AlN, Y–N defect pair (Y_{Al}–N_{i}), charge 0, spin 1/2, about Cs symmetry, nucleus: Al with 4 N at 1.79 to 1.88 Å, 1.79 Å from the atom with the most spin, mean of 2 alike | r²SCAN on HSE06 geometries (remark: the isotropic part lacks core polarization) | ²⁷Al isotropic hyperfine coupling constant 32.3 MHz | ²⁷Al anisotropic hyperfine constant b (A∥ = a + 2b) 6.69 MHz